DFT results

* CrVO₄ (chromium vanadate) in Cmmm: PBEsol heat of formation -2.25 eV atom⁻¹
* InGa₇Se₅S₃ in P3m1, at 1.5 gigapascals: GLLB-SC calculated energy gap 1.81 eV
* V6SnGe in Pm-3: HISS calculated energy gap 0.00 eV
* Rb₂AuNiF₆ in Fm-3m: SevenNet-0 (machine-learned potential) volume 16.1 Å3/atom
* HfZr2Mg3 in I4/mmm: PET-OMAD-S (machine-learned potential) volume 20.9 Å3/atom
* Ta₂B (ditantalum boride) in I4/mcm, uniaxial strain ∥ [100]: +1.5%: r²SCAN-L average DOS within approximately ±0.2 eV of the Fermi level 0.462 states/eV per atom
* Ca₆Bi₂O in Fm-3m: PBEsol (remark: without LO-TO splitting) highest optical phonon frequency at Γ 278 cm^-1
* RbKAg₂Cl₆ in P-1: r2SCAN unit-cell edge length b 8.207 angstrom, unit cell dimension c 8.970 angstrom, ρ_calc 3.210 g/cm³, average distance from each atom to its closest neighbor 2.537 angstrom, distance from potassium to the furthest atom in its first coordination sphere 3.534 angstrom